Crystal  Space group  Case  Method  Calculated minimum direct band gap [eV]  experiment
Hf2TiSnS8 (hafnium titanium tin sulfide)  C2/m  -  optB88-vdW  0.433  -
In2Ga3As3Sb2(100) slab  Imm2  4.2 Å film  PBEsol  1.304  -
MgCdZn2Se4 (magnesium cadmium zinc selenide)  Cm  (010) surface, 6.2 Å film  HISS  3.269  -
Al5NAs4  Cm  -  r2SCAN  1.077  -
bismuth oxyselenide  C2/c  -  HISS+SOC  2.169  -
K2SrCd2O4  C2/m  (010) surface, 3.7 Å film  HSE06  2.631  -
zinc telluride(11-20) slab  P6422  5.0 Å film  HSE06  2.006  bulk ZnTe (sphalerite, F-43m): band gap 2.25 eV (at Γ)
LiSeAsS(010) slab  Cm  5.3 Å film  HSE06  1.775  -
Bi3AsTe3(010) slab  P21/m  4.3 Å film  HSE06  0.857  -
Ag2SiAs2  I-42d  (110) surface, 9.6 Å film  HSE06  1.602  -
CuSnBiTe3 (copper tin bismuth telluride)  P21/m  (010) surface, 4.2 Å film  HSE06  1.485  -
lithium sulfide(010) slab  Pnma  7.5 Å film  rVV10  2.833  -